Calculated properties

Q: What does r2SCAN molecular dynamics give for one impact of a neutral 50 eV Ar atom on β-phase Si<sub>3</sub>N<sub>4</sub>(0001) functionalized with 6.0 NH<sub>2</sub> nm⁻² and 6.0 NH nm⁻² (incident along the normal, on a line that passes 1.55 Å from H 0.1 Å above the top and 0.40 Å from H 0.8 Å below the top, slab at 0 K) (remark: one trajectory, not a mean)?
A: The final kinetic energy E<sub>k</sub> of the atoms left behind after a 283 fs simulation is 9.46 eV, the end-of-run PE gain (after 283 fs) is 11.72 eV and the energy transferred to the surrounding solid, modelled by damping, over the full 283 fs trajectory is 24.01 eV.

Task: estimate the r2SCAN molecular dynamics result for one impact of a neutral 50 eV Ar atom on bare Mo(110) surface (incidence along the surface normal, lateral distance 0.87 Å to an Mo atom at the top and 0.84 Å to an Mo atom 2.1 Å below the top, slab temperature 0 K) (remark: one trajectory, not a mean).
Answer: final kinetic energy E<sub>k</sub> of the atoms left behind after a 473 fs simulation 6.12 eV, end-of-run PE gain (after 473 fs) 12.38 eV and energy transferred to the surrounding solid, modelled by damping, over the full 473 fs trajectory 23.57 eV

Task: estimate the r2SCAN molecular dynamics result for one impact of a neutral 25 eV Kr atom on H-terminated Si(100)-(2×1) (one H per dimer atom) (normal incidence, aim point 0.1 Å from the highest-lying Si, line–atom distances 0.58 Å (H, 1.4 Å above top) and 0.10 Å (Si, at top), 0 K slab) (remark: one trajectory, not a mean).
Answer: final kinetic energy E<sub>k</sub> of the atoms left behind after a 471 fs simulation 5.23 eV, end-of-run PE gain (after 471 fs) 11.93 eV and energy transferred to the surrounding solid, modelled by damping, over the full 471 fs trajectory 4.72 eV